First-principles data

With DFT-PBEsol, we obtain for Hf3TiZn4 (Im-3m) a polycrystalline transverse sound velocity of 2.258 km/s and a θ_D from elastic constants of 294.1 K.
With DFT-HSE06, we obtain for Fe3Ni3Sb2As (P-6) (remark: not the ground state) a net spin moment of 0.88 μB/atom.
With DFT-r2SCAN, we obtain for Hf8Pd (I4/mmm) (3 GPa) a lowest zone-center optical phonon frequency (negative if imaginary) of -59.54 1/cm.
Calculations on Hf2Zr2O (P-3m1) with SevenNet-l3i5 (machine-learned potential) yield an E_f of -0.97 eV atom⁻¹.
Calculations on PbSi3CGe3 (Amm2) (keeping the SnSi3CGe3 lattice) with PET-OMAD-S (machine-learned potential) yield a lowest zone-center optical phonon frequency (negative if imaginary) of 41.23 1/cm.
Calculations on Au2SiS3 (Cc) with vdW-DF3-opt1 yield a volume of 20.6 A^3/atom.
With HISS, we obtain for tungsten trifluoride (C2/m) (+0.8% equibiaxial strain in (001)) a calculated smallest direct gap of 1.301 eV.
With DFT-PBEsol, we obtain for MgCoGa (I4mm) (keeping the MgRuGa lattice) a near-Fermi-level density of states (DOS, window half-width ≈ 0.2 eV) of 0.579 states/eV per atom, an average Fermi velocity of 3.915 10⁵ m/s, a spin polarisation in the vicinity of the Fermi level of -7.15 % and a largest on-site spin moment of 0.714 Bohr magnetons.
Calculations on Ta2CrRu (Fm-3m) (on the lattice of Ta2WRu) with rMS-RPBEl yield a net spin moment of 0.00 μB/atom.
With DD-PBE0, we obtain for BSF (P3m1) a calculated band-gap energy of 5.67 eV.
With DFT-r2SCAN, we obtain for BaLi3 (Pmmm) (on the lattice of BaMg3) (remark: doubtful) a near-Fermi-level density of states (DOS, window half-width ≈ 0.2 eV) of 0.775 states/eV per atom and an average Fermi velocity of 3.956 10⁵ m/s.
With DFT-r2SCAN, we obtain for InGa5As3Sb3 (P3m1) (+2.4% equibiaxial strain in (0001)) a volume of 27.7 A^3/atom.
With PET-OMat-S+D3(BJ) (machine-learned potential), we obtain for ordered Ga0.8Al0.2P0.2As0.8 (R3m) (-2.25% equibiaxial strain in (0001)) a volume of 21.6 A^3/atom.
With DFT-HSE06, we obtain for Gd2AsN (P4/mmm) (remark: without LO-TO splitting) a highest-frequency Γ mode without LO–TO splitting of 240 1/cm.
With DFT-PBEsol, we obtain for Ru2CuAl3 (Cmmm) (keeping the Ru2AuAl3 lattice) (remark: without LO-TO splitting) a highest-frequency Γ mode without LO–TO splitting of 358 1/cm.
Calculations on BaMg2AgAu (I4mm) with DFT-r2SCAN yield a ρλ product along [001] of 22.18 10⁻¹⁶ Ω m².